Relaxed structures from a DFT study of Br on O's site in HfZrO4 (P21)

They can include metastable forms and reference structures, such as a clean host or a free molecule. Learned potentials proposed many of the starting structures, and made any amorphous part.

A periodic cell (BrHf16O63Zr16, charge -2, net moment 1 μB), relaxed in DD-RSH-CAM with forces of up to 0.15 eV/Å left:
96
Lattice="-0.0046 0 10.5321 10.0993 0 5.2652 -0.0023 10.1551 5.266" pbc="T T T"
Br 2.195 0.496 2.097
Zr 1.014 2.769 2.556
O 2.786 3.289 3.395
O 0.094 1.336 3.754
O 0.168 6.326 3.863
O 5.465 1.333 3.968
O 0.106 3.828 4.14
O 7.94 0.641 4.504
O 2.824 5.78 4.549
O 3.006 0.701 4.662
Hf 3.879 2.504 5.106
Hf 1.282 0.002 5.421
Hf 6.261 0.012 5.512
Hf 1.165 5.053 5.473
O 2.087 8.225 5.857
O 2.24 3.302 6.014
O 7.225 3.253 5.973
O 0.033 1.342 6.296
O 9.942 1.319 6.373
O 4.885 1.284 6.534
O 4.841 6.309 6.453
O 4.894 3.799 6.727
O 2.224 0.711 7.213
O 7.278 0.785 7.161
O 2.171 5.796 7.21
O 7.218 5.783 7.157
Zr 1.168 2.496 7.719
Zr 1.267 7.649 7.679
Zr 6.148 7.694 7.731
Zr 6.219 2.549 7.776
Zr 8.939 0.006 8.016
Zr 3.902 0.005 8.082
Zr 3.86 5.07 8.068
Zr 8.825 5.126 8.121
Zr 4.456 9.939 8.159
O 7.876 3.294 8.647
O 7.953 8.12 8.627
O 3.013 8.175 8.594
O 2.844 3.261 8.65
O 0.085 1.242 8.99
O 5.18 1.289 9.148
O 5.193 6.302 9.12
O 0.199 6.365 9.108
O 0.257 8.925 9.275
O 0.141 3.798 9.378
O 5.193 3.803 9.37
O 5.369 8.731 9.575
O 7.866 0.716 9.71
O 2.784 0.757 9.829
O 2.853 5.749 9.867
O 7.874 5.815 9.867
Hf 3.832 2.534 10.38
Hf 3.849 7.547 10.401
Hf 8.909 7.575 10.396
Hf 8.786 2.411 10.46
Hf 1.149 5.071 10.704
Hf 6.18 5.118 10.708
O 2.197 8.329 11.248
O 2.148 3.284 11.297
O 7.228 3.459 11.259
O 7.298 8.382 11.326
O 4.981 1.299 11.784
O 9.918 6.341 11.759
O 4.858 6.358 11.78
O 9.905 8.911 11.858
O 4.821 3.823 11.965
O 9.927 3.812 12.035
O 4.891 8.902 12.013
O 7.589 1.204 12.125
O 2.147 5.795 12.465
O 7.232 5.856 12.471
Zr 6.234 2.627 12.966
Zr 1.148 7.61 12.987
Zr 6.25 7.641 13.035
Zr 8.913 5.113 13.344
Zr 3.823 5.071 13.364
O 7.859 3.368 13.921
O 2.844 8.367 13.863
O 7.966 8.367 13.893
O 5.197 6.348 14.374
O 0.094 8.823 14.482
O 5.289 8.89 14.547
O 5.163 3.835 14.602
O 7.883 5.898 15.095
Hf 8.869 2.504 15.573
Hf 3.851 7.589 15.572
Hf 8.992 7.657 15.603
Hf 0.995 10.123 15.681
Hf 6.23 5.067 15.981
Hf 6.247 10.114 16.061
O 7.42 8.498 16.605
O 4.77 8.818 16.947
O 9.924 6.395 16.991
O 9.832 3.895 17.244
O 9.969 8.926 17.17
Zr 8.569 9.92 18.472

A periodic cell (BrHf16O63Zr16, net moment 1 μB), relaxed in DD-RSH-CAM with forces of up to 0.16 eV/Å left:
96
Lattice="-0.0046 0 10.5321 10.0993 0 5.2652 -0.0023 10.1551 5.266" pbc="T T T"
Br 2.123 0.52 2.117
Zr 1.033 2.797 2.52
O 2.79 3.306 3.391
O 0.118 1.378 3.826
O 0.16 6.361 3.841
O 5.455 1.304 3.991
O 0.121 3.888 4.085
O 2.84 5.827 4.542
O 7.982 0.651 4.573
O 2.958 0.714 4.674
Hf 3.857 2.514 5.121
Hf 1.22 0.014 5.445
Hf 1.179 5.114 5.457
O 2.135 8.275 5.894
O 2.196 3.304 6
O 7.208 3.26 5.965
O 9.935 1.343 6.413
O 4.859 6.314 6.44
O 4.868 1.278 6.535
O 4.873 3.801 6.706
O 7.212 5.795 7.145
O 2.159 0.743 7.213
O 7.259 0.769 7.201
O 2.174 5.823 7.194
Zr 1.168 2.554 7.718
Zr 6.243 7.558 7.715
Zr 1.235 7.664 7.694
Zr 6.209 2.549 7.764
Zr 8.942 0.029 8.041
Zr 3.848 5.062 8.066
Zr 8.863 5.149 8.078
Zr 4.306 10.018 8.26
O 2.833 3.274 8.64
O 7.89 3.323 8.619
O 2.994 8.242 8.62
O 7.947 8.29 8.568
O 0.12 1.259 9.025
O 5.187 1.26 9.13
O 5.21 6.279 9.094
O 0.183 6.372 9.085
O 0.147 3.805 9.333
O 0.219 8.939 9.286
O 5.194 3.778 9.353
O 5.442 8.731 9.433
O 2.79 0.749 9.823
O 7.886 0.775 9.807
O 2.854 5.784 9.845
O 7.86 5.843 9.818
Hf 3.831 2.523 10.387
Hf 8.888 2.548 10.37
Hf 3.876 7.564 10.378
Hf 8.892 7.607 10.361
Hf 1.149 5.089 10.67
Hf 6.197 5.06 10.703
Hf 6.269 10.152 10.784
O 2.214 8.362 11.24
O 2.144 3.291 11.281
O 7.223 3.295 11.258
O 7.277 8.35 11.306
O 4.906 1.276 11.748
O 9.917 1.286 11.695
O 4.874 6.337 11.744
O 9.917 6.372 11.736
O 9.893 8.923 11.868
O 4.828 3.809 11.957
O 9.917 3.828 11.956
O 4.895 8.886 11.985
O 2.144 5.789 12.448
O 7.228 5.805 12.445
O 7.194 0.731 12.46
Zr 6.196 2.565 12.987
Zr 1.18 7.603 12.966
Zr 6.246 7.609 13.017
Zr 3.832 5.074 13.341
Zr 8.909 5.096 13.328
Zr 3.858 10.152 13.326
O 7.88 3.289 13.875
O 2.846 8.36 13.869
O 7.926 8.399 13.882
O 5.202 6.341 14.364
O 0.134 8.844 14.489
O 5.166 3.813 14.585
O 5.221 8.883 14.59
O 7.883 5.855 15.065
Hf 8.858 2.524 15.6
Hf 3.864 7.602 15.622
Hf 8.941 7.646 15.596
Hf 1.02 10.124 15.717
Hf 6.21 5.053 15.938
Hf 6.225 10.141 15.944
O 7.315 8.402 16.518
O 9.916 6.394 16.974
O 9.828 3.906 17.202
O 4.948 8.825 17.173
O 9.961 8.911 17.171
Zr 8.849 10.113 18.517

A periodic cell (BrHf16O63Zr16, charge -3), relaxed in DD-RSH-CAM with forces of up to 0.12 eV/Å left:
96
Lattice="-0.0046 0 10.5321 10.0993 0 5.2652 -0.0023 10.1551 5.266" pbc="T T T"
Br 2.228 0.512 2.088
Zr 0.998 2.76 2.562
O 2.767 3.302 3.397
O 0.069 1.334 3.736
O 0.162 6.324 3.867
O 5.496 1.366 3.996
O 0.092 3.821 4.156
O 7.947 0.61 4.509
O 2.81 5.789 4.551
O 2.976 0.718 4.681
Hf 3.871 2.5 5.097
Hf 1.153 5.055 5.48
O 2.084 8.224 5.863
O 7.211 3.24 5.959
O 2.241 3.315 6.022
O 0.047 1.365 6.27
O 9.934 1.321 6.372
O 4.849 1.281 6.545
O 4.802 6.298 6.463
O 4.887 3.791 6.723
O 2.202 0.695 7.232
O 7.259 0.779 7.151
O 7.197 5.726 7.159
O 2.15 5.794 7.221
Zr 1.154 2.491 7.718
Zr 1.26 7.655 7.685
Zr 6.21 2.534 7.764
Zr 6.097 7.734 7.755
Zr 8.919 0.005 8.002
Zr 3.896 0.006 8.078
Zr 3.848 5.06 8.065
Zr 8.803 5.123 8.127
Zr 4.46 9.922 8.187
O 2.831 3.25 8.649
O 7.865 3.286 8.646
O 7.958 8.092 8.62
O 2.986 8.179 8.615
O 0.094 1.249 8.998
O 5.169 1.287 9.142
O 5.161 6.27 9.126
O 0.184 6.365 9.109
O 0.25 8.925 9.277
O 0.12 3.799 9.385
O 5.183 3.787 9.371
O 5.439 8.654 9.598
O 7.852 0.718 9.697
O 2.783 0.749 9.83
O 2.832 5.744 9.873
O 7.862 5.809 9.878
Hf 3.821 2.528 10.384
Hf 3.847 7.543 10.396
Hf 8.899 7.579 10.397
Hf 8.764 2.404 10.457
Hf 1.13 5.071 10.704
Hf 6.162 5.116 10.704
Hf 1.269 10.15 10.691
Hf 6.214 10.153 10.746
O 2.131 3.286 11.295
O 7.211 3.462 11.258
O 2.193 8.323 11.257
O 7.31 8.374 11.356
O 4.989 1.317 11.768
O 9.902 6.343 11.765
O 4.847 6.358 11.79
O 9.904 8.913 11.861
O 4.799 3.831 11.963
O 9.92 3.821 12.045
O 4.871 8.895 12.003
O 7.592 1.206 12.115
O 2.13 5.796 12.47
O 7.211 5.844 12.483
Zr 6.207 2.618 12.963
Zr 1.135 7.618 12.992
Zr 6.243 7.646 13.033
Zr 8.897 5.111 13.35
Zr 3.811 5.08 13.372
O 7.846 3.361 13.914
O 2.84 8.358 13.869
O 7.96 8.364 13.904
O 5.184 6.355 14.386
O 0.094 8.824 14.488
O 5.299 8.891 14.527
O 5.145 3.848 14.592
O 7.87 5.902 15.106
Hf 8.844 2.482 15.558
Hf 3.857 7.604 15.584
Hf 8.986 7.666 15.609
Hf 0.991 10.125 15.695
Hf 6.217 5.069 15.994
Hf 6.238 10.12 16.066
O 7.438 8.525 16.624
O 4.765 8.854 16.924
O 9.909 6.397 16.999
O 9.966 8.934 17.173
O 9.821 3.897 17.252
Zr 8.531 9.899 18.474
